Computed values

BiCuSeO (#129), +0.75% (001) biaxial strain by PBEsol -> strain-induced change in total energy 0.820 meV atom⁻¹, mean biaxial stress (tension positive) 1.027 GPa
ordered Sr0.25Ca0.75O (#221), +2% (001) biaxial strain by PET-OMat-S (machine-learned potential) -> strain-induced change in total energy 7.310 meV atom⁻¹, mean biaxial stress (tension positive) 3.696 GPa
alpha-Al4SiC4, under uniaxial strain of +3% in the [1-100] direction, other dimensions fixed by AM05 -> strain-induced change in total energy 10.76 meV atom⁻¹, uniaxial normal stress (compression negative) 10.01 GPa
GaBP2 (R3m), +3% biaxial strain in the (0001) plane, other dimensions held by r2SCAN -> strain-induced change in total energy 22.41 meV atom⁻¹, mean biaxial stress (tension positive) 7.123 GPa
3C-silicon carbide (#216), [110]–[001] shear strain: +0.75% by Vashishta (force field) -> strain-induced change in total energy 0.249 meV atom⁻¹, shear stress 1.027 GPa
ordered InP0.5As0.5 (#160), +3% (0001) biaxial strain by PBEsol -> strain-induced change in total energy 17.70 meV atom⁻¹, mean biaxial stress (tension positive) 3.393 GPa
BeMg3SeTeS2 (#8), under uniaxial strain of +1.6% in the [010] direction, other dimensions fixed by PET-OMat-S+D3(BJ) (machine-learned potential) -> strain-induced change in total energy 1.571 meV atom⁻¹, uniaxial normal stress (compression negative) 1.336 GPa
NbIrCo2 (#123), -1.6% (110) biaxial strain by PET-OMat-S (machine-learned potential) -> strain-induced change in total energy 11.21 meV atom⁻¹, mean biaxial stress (tension positive) -8.666 GPa
PbTi2SnO6 (#38), +2.4% (001) biaxial strain by SevenNet-0 (machine-learned potential) -> strain-induced change in total energy 6.868 meV atom⁻¹, mean biaxial stress (tension positive) 3.270 GPa
HgPbSe2 (#115), +3% (110) biaxial strain by PET-OMat-S (machine-learned potential) -> strain-induced change in total energy 3.599 meV atom⁻¹, mean biaxial stress (tension positive) 0.526 GPa
ordered HgSe0.5Te0.5 (#160), +1.5% (11-20) biaxial strain by r2SCAN -> strain-induced change in total energy 3.008 meV atom⁻¹, mean biaxial stress (tension positive) 0.998 GPa
PTO (#11), biaxially strained by +3% in the (100) plane, cell otherwise fixed by r2SCAN -> strain-induced change in total energy 11.14 meV atom⁻¹, mean biaxial stress (tension positive) 3.684 GPa
CaF2-type nickel disilicide, biaxially strained by +2% in the (001) plane, cell otherwise fixed by MACE-MPA-0 (machine-learned potential) -> strain-induced change in total energy 10.76 meV atom⁻¹, mean biaxial stress (tension positive) 6.025 GPa
potassium nitrate-III, +1% (10-10) biaxial strain by r²SCAN+D3(BJ) -> strain-induced change in total energy -0.052 meV atom⁻¹, mean biaxial stress (tension positive) 0.303 GPa
AgAuS (P21/m), +2% biaxial strain in the (100) plane, other dimensions held by SevenNet-l3i5+D3(BJ) (machine-learned potential) -> strain-induced change in total energy 6.340 meV atom⁻¹, mean biaxial stress (tension positive) 2.186 GPa
BaHfV2O8 (#164), -1% (10-10) biaxial strain by LDA -> strain-induced change in total energy 1.115 meV atom⁻¹, mean biaxial stress (tension positive) -1.136 GPa
Li4AgCl5 (#160), under uniaxial strain of +2% in the [1-100] direction, other dimensions fixed by r2SCAN -> strain-induced change in total energy 0.939 meV atom⁻¹, uniaxial normal stress (compression negative) 0.692 GPa
antiperovskite Ca3SnO (#221), +1.5% (111) biaxial strain by rev-vdW-DF2 -> strain-induced change in total energy 4.320 meV atom⁻¹, mean biaxial stress (tension positive) 1.995 GPa
Sr3Sc2O6 (#139), +1.2% (001) biaxial strain by r²SCAN+rVV10 -> strain-induced change in total energy 3.262 meV atom⁻¹, mean biaxial stress (tension positive) 2.883 GPa
MgSnBr6 (#148), biaxially strained by +3% in the (0001) plane, cell otherwise fixed by r²SCAN+D3(BJ) -> strain-induced change in total energy 8.186 meV atom⁻¹, mean biaxial stress (tension positive) 1.398 GPa
ordered In0.6Al0.4P0.6As0.4 (#44), biaxially strained by +2% in the (001) plane, cell otherwise fixed by GFN1-xTB (tight binding) -> strain-induced change in total energy 8.322 meV atom⁻¹, mean biaxial stress (tension positive) 2.586 GPa
silver diphosphide (#14), -1% (100) biaxial strain by PBEsol -> strain-induced change in total energy 1.585 meV atom⁻¹, mean biaxial stress (tension positive) -1.402 GPa
LaAuSe2 (#12), biaxially strained by -3% in the (001) plane, cell otherwise fixed by PBEsol -> strain-induced change in total energy 17.00 meV atom⁻¹, mean biaxial stress (tension positive) -3.361 GPa
MgAg2SnS4 (#111), biaxially strained by -3% in the (001) plane, cell otherwise fixed by r²SCAN+D3(BJ)-ATM -> strain-induced change in total energy 17.91 meV atom⁻¹, mean biaxial stress (tension positive) -4.311 GPa
wurtzite cadmium sulphide (#186), under uniaxial strain of -2.25% in the [1-100] direction, other dimensions fixed by r2SCAN -> strain-induced change in total energy 3.424 meV atom⁻¹, uniaxial normal stress (compression negative) -1.924 GPa
Y2H2SeS3 (Pm), -1.5% uniaxial strain along [010] by r²SCAN+D3(BJ) -> strain-induced change in total energy 1.219 meV atom⁻¹, uniaxial normal stress (compression negative) -1.202 GPa
rhombohedral barium bismuthate (#148), uniaxially strained by -1.6% along [0001] by PBEsol -> strain-induced change in total energy 1.610 meV atom⁻¹, uniaxial normal stress (compression negative) -2.031 GPa
GeSi5 (#44), uniaxially strained by -2.25% along [010] by PBEsol -> strain-induced change in total energy 5.185 meV atom⁻¹, uniaxial normal stress (compression negative) -3.627 GPa
GeBi4Te7 (#164), uniaxially strained by -1.6% along [11-20] by optB86b-vdW -> strain-induced change in total energy 1.371 meV atom⁻¹, uniaxial normal stress (compression negative) -0.825 GPa
Ag2HgSnS3Se (#8), uniaxially strained by -2% along [010] by AM05 -> strain-induced change in total energy 1.411 meV atom⁻¹, uniaxial normal stress (compression negative) -0.880 GPa
Ba2YZrO6 (#12), +2.4% (001) biaxial strain by MACE-MPA-0 (machine-learned potential) -> strain-induced change in total energy 9.082 meV atom⁻¹, mean biaxial stress (tension positive) 3.687 GPa
Zn3Se2Te (#44), -1.5% (001) biaxial strain by Stillinger-Weber (force field) -> strain-induced change in total energy 3.983 meV atom⁻¹, mean biaxial stress (tension positive) -1.744 GPa